formula, case, theory, remark, reactant adsorption energy before reaction (negative means binding) [eV], "energy of reaction, separated reactants to product [eV]"
"Si(100)-(2×1), with one Cl on each dimer atom", "etch step (*Si)2SiCl2 + H(g) → (*Si)SiHCl2 + *Si• (H• breaking the Si-Si back bond; once the site has reacted with 1 Cl2), 1.18 nm² cell", rev-vdW-DF2//r²SCAN+rVV10, not checked against measurements; includes the strain of a crowded layer, -0.09, -2.33